Simulation summary

Q: What does PBEsol give for Cs4Sn3PbBr12 (I4/m)?
A: The E_f is -1.37 eV per atom.